Task: estimate the ωB97M-V//ωB97X-D3(BJ) result for gaseous S(OH)(OtBu) (name: (tert-butoxo)(hydroxo)sulfur).
Answer: S 3p character of the orbital vacated on vertical ionization 76 %, O 2p character of the orbital vacated on vertical ionization 15 %, C 2p character of the orbital vacated on vertical ionization 4 % and root-mean-square orbital radius r_rms of the electron removed by vertical ionization 1.5 Å